We ran r2SCAN on the (101) surface of Zr2Ir (I4/mcm) (8.5 Å film) and found that its DOS within ~0.2 eV of E_F is 0.973 states/eV per atom.
When the point defect Ga_Mg in perovskite potassium magnesium fluoride (1 out of 8) is calculated with PBEsol, the unit-cell edge length a is 4.020 angstrom, the avg. dopant–NN distance (6 neighbors) is 2.086 angstrom and the relative change in mean atomic volume is 2.682 %.
We ran HSE06@PBE on the (11-20) surface plane of ordered Ga0.5Al0.5N (P3m1) (9.5 Å thick) and found that its theoretical E_gap is 3.49 eV.
We ran PBEsol+D3(BJ) on a 2D sheet of LiBiCl2Br2 (Cmmm) (5 layers thick) and found that its theoretical E_gap is 2.50 eV.
We ran LDA on the (010) surface plane of Zn2HfSnO6 (P21/c) (5.4 Å thick) and found that its E_vac − E_VBM is 6.38 eV.
When SiC (I-4m2) (under +1% of biaxial strain in the (001) plane) is calculated with PBE, the unit-cell edge length a is 3.133 angstrom and the c is 4.343 angstrom.
We ran PBE on the neutral point defect Al_i in GaAlS3 (C2/m) (30-atom host supercell, chemical potentials taken from the elemental phases) and found that its formation energy is 1.28 eV.
We ran AM05 on Al3VO6 (R-3) (remark: doubtful: it includes the strain energy of another functional's geometry) and found that its enthalpy of formation is -2.78 eV atom⁻¹.
We ran r2SCAN on a (110) surface slab of CsCl (cesium chloride) (~8 Å thick, outermost Cs replaced by Ag) and found that its theoretical smallest direct gap is 1.269 eV.
We ran optB88-vdW on the neutral point defect v_Fe in FeSbO4 (iron antimonate) (Cmmm) (simulation box of 24 atoms) (remark: doubtful: the moment doesn't fit the electron count, so bands are partly filled on this k-mesh) and found that its net spin magnetic moment per cell is 3.751 μB and its largest on-site spin moment is 2.454 μB.
We ran LDA on the (110) surface plane of fct iron platinum (5.7 Å thick) and found that its net spin moment is 1.67 μ_B/atom.
When Ti3Co3SiGe2 (P-6) is calculated with PBE, the atomic volume is 13.5 Å^3/atom.
We ran PBE on the (001) surface plane of TaW6 (C2/m) (21.1 Å thick) (remark: doubtful: it includes the strain energy of another functional's geometry) and found that its surface energy is 3.98 J/m2.
When the (11-20) surface plane of BAlN2 (P3m1) (7.1 Å thick) is calculated with PBE+D4, the surface energy is 1.39 J/m2.
We ran rev-vdW-DF2 on Ge3SSeTe (P3m1) and found that its unit-cell edge length a is 3.999 angstrom, its c is 10.22 angstrom, its density is 5.354 g/cm³, its mean nearest-neighbor separation is 2.699 angstrom and its average layer spacing d_avg is 10.22 angstrom.
When a 2D sheet of ordered InTe0.5Se0.5 (R3m) (3 layers thick) is calculated with PBE+D3(BJ), the theoretical E_gap is 0.49 eV.